DFT results

formula; symmetry; theory; result
HfLaSbO6; P-31c, No. 163; DFT-HSE06; calculated VBM–CBM gap 5.45 eV
AuCs8I4Cl3; R-3m, No. 166; r²SCAN+rVV10; "energy above hull (E_hull) 58 meV atom⁻¹; energy of cohesion 3.00 eV per atom; mass density 3.98 g/cm3; energy of formation including the spin-orbit interaction -1.747 eV per atom"